Formula, Symmetry, Functional, Result
TaSiCSn, Pmm2, DFT (PBEsol), unit-cell edge length a 2.968 Å; lattice parameter b 3.046 Å; lattice parameter c 7.309 Å; theoretical density 8.539 g/cm3; mean distance to the closest neighbouring atom 2.132 Å; minimum distance from Sn to its nearest neighbors 2.162 Å
Nb3V2N5, R-3m, DFT (PBEsol), unit-cell edge length a 3.019 Å; lattice parameter c 36.87 Å; theoretical density 7.712 g/cm3; mean distance to the closest neighbouring atom 2.113 Å; minimum distance from Nb to its nearest neighbors 2.172 Å; largest Nb–ligand distance in the first coordination shell 2.177 Å